DFT results

Zn4P6N12Se (space group I-43m), N-site C (C_{N}), 1-in-24 replacement
functional: r2SCAN
M_tot per cell: 1 μ_B
highest spin moment of any atom: 0.442 μ_B

Pt6Ni2Al, (001)-oriented film, approximately 8 Å thick, indexed in the ordered unit cell, with Pd on the outermost Pt sites
functional: PBEsol+SOC
net spin moment: 0.09 μB/atom